r²SCAN+rVV10 predicts that Cmcm ZrSi2(010) on P-31m InSiTe3(0001) (remark: this method failed a lab check: work of separation) has a work of separation (WoS) of 1.38 J/m².
r²SCAN+rVV10 predicts that the cubic PbTiO3(100)/hexagonal WSe2(0001) interface has a work of separation (WoS) of 0.505 J/m² and a d_min (film–substrate) of 2.94 Å.
r²SCAN+rVV10 predicts that the orthorhombic BaZnOS(001)/trigonal CaMg2As2(0001) interface has a work of separation (WoS) of 0.504 J/m², a d_min (film–substrate) of 2.40 Å and an interface dipole barrier of 0.558 eV.
r²SCAN+rVV10 gives the α2-Ti3Al(10-10)/bcc W(100) interface, fit 2 a work of separation (WoS) of 5.15 J/m², a d_min (film–substrate) of 2.49 Å and a work function difference (Ti3Al minus W) of -0.139 eV.
r²SCAN+rVV10 gives the fcc Cu(111)/trigonal Cs2PtC2(10-10) interface, fit 2 (remark: this method failed a lab check: work of separation) a work of separation (WoS) of 0.493 J/m².
r²SCAN+rVV10 gives the cubic SnF3(100)/cubic GaSb(100) interface a work of separation (WoS) of 0.409 J/m², a d_min (film–substrate) of 2.13 Å and an interface dipole barrier of 0.157 eV.
r²SCAN+rVV10 gives RuAl(110) in contact with S-terminated Ti2SC(0001) an interfacial cleavage energy of 2.22 J/m², a work of adhesion (lesser of the work of separation and twice the metal surface energy) of 2.22 J/m², a wetting angle θ of 100 degrees and an interfacial spacing d of 2.01 Å.
r²SCAN+rVV10 gives I41/a AgTcO4(101) on P-31m Li2ZrF6(10-10) a work of separation (WoS) of 0.406 J/m², a d_min (film–substrate) of 2.00 Å and an interface dipole barrier of 0.334 eV.
r²SCAN+rVV10 predicts that the orthorhombic Sb2S3(100)/rhombohedral LaAlO3(10-14) interface has a work of separation (WoS) of 0.667 J/m², a d_min (film–substrate) of 2.29 Å and an interface dipole barrier of 0.155 eV.
r²SCAN+rVV10 predicts that Pd(001) in contact with LaAlO3(10−10) (remark: this method failed a lab check: a work of adhesion's change between two substrates) has an interfacial cleavage energy of 1.28 J/m², a work of adhesion (lesser of the work of separation and twice the metal surface energy) of 1.28 J/m² and a wetting angle θ of 113 degrees.
r²SCAN+rVV10 predicts that the hexagonal Zr(10-11)/tetragonal Ba2PbO4(001) interface (remark: this method failed a lab check: work of separation) has a work of separation (WoS) of 5.02 J/m².
r²SCAN+rVV10 gives R3m KBrO3(11-20) on P-3m1 CaMg2As2(0001) a work of separation (WoS) of 0.646 J/m², a d_min (film–substrate) of 2.05 Å and an interface dipole barrier of -0.562 eV.
r²SCAN+rVV10 predicts that the rhombohedral IrF3(10-14)/cubic SrF2(110) interface has a work of separation (WoS) of 1.81 J/m², a d_min (film–substrate) of 1.99 Å and an interface dipole barrier of 2.79 eV.
r²SCAN+rVV10 gives the β-Zr2N2S(0001)/cubic InSb(110) interface, fit 2 a work of separation (WoS) of 0.473 J/m², a d_min (film–substrate) of 2.29 Å and an interface dipole barrier of -0.0295 eV.
r²SCAN+rVV10 gives the fcc Ag(111)/orthorhombic Ag2SO4(001) interface (remark: this method failed a lab check: work of separation) a work of separation (WoS) of 1.14 J/m².
r²SCAN+rVV10 gives Im-3m Li(110) on P42/mnm V8N(210), fit 4 a work of separation (WoS) of 1.97 J/m², a d_min (film–substrate) of 2.70 Å and a work function difference (Li minus V8N) of -0.961 eV.